NaPt5Be4 (Pmmm), spin-orbit: if heavy; the bands' velocities (r2SCAN, with PBEsol's spin-orbit correction); plasma energy in r2SCAN, with any correction for spin-orbit coupling: 5.64 eV
lanthanum mercury oxide La3HgO2 (Immm); the bands' velocities (r2SCAN, with PBEsol's spin-orbit correction); plasma energy in r2SCAN, with any correction for spin-orbit coupling: 3.18 eV
yttrium iridium germanide YIrGe (Pnma); the bands' velocities (r2SCAN, with PBEsol's spin-orbit correction); plasma energy in r2SCAN, with any correction for spin-orbit coupling: 2.50 eV
palladium lead phosphide Pd3Pb2P (P4_132), spin-orbit: if heavy; the bands' velocities (r2SCAN, with PBEsol's spin-orbit correction); plasma energy in r2SCAN, with any correction for spin-orbit coupling: 2.19 eV
hafnium tungsten silicide HfWSi (Pnma); the bands' velocities (r2SCAN, with PBEsol's spin-orbit correction); plasma energy in r2SCAN, with any correction for spin-orbit coupling: 2.74 eV
intermetallic Sc2TiRe3 (R-3m); the bands' velocities (r2SCAN, with PBEsol's spin-orbit correction); plasma energy in r2SCAN, with any correction for spin-orbit coupling: 4.04 eV
hexagonal hafnium diboride; the bands' velocities (r2SCAN, with PBEsol's spin-orbit correction); plasma energy in r2SCAN, with any correction for spin-orbit coupling: 4.63 eV
intermetallic YPb2 (Cmcm); the bands' velocities (r2SCAN, with PBEsol's spin-orbit correction); plasma energy in r2SCAN, with any correction for spin-orbit coupling: 4.21 eV
intermetallic CaPtIn (Pnma); the bands' velocities (r2SCAN, with PBEsol's spin-orbit correction); plasma energy in r2SCAN, with any correction for spin-orbit coupling: 3.96 eV
intermetallic HfNi2ZnAl4 (I4/mmm); the bands' velocities (r2SCAN, with PBEsol's spin-orbit correction); plasma energy in r2SCAN, with any correction for spin-orbit coupling: 4.55 eV
intermetallic TiWAu (P4/nmm), spin-orbit: if heavy; the bands' velocities (r2SCAN, with PBEsol's spin-orbit correction); plasma energy in r2SCAN, with any correction for spin-orbit coupling: 3.61 eV
CaGaSn (P63/mmc); the bands' velocities (r2SCAN, with PBEsol's spin-orbit correction); plasma energy in r2SCAN, with any correction for spin-orbit coupling: 1.68 eV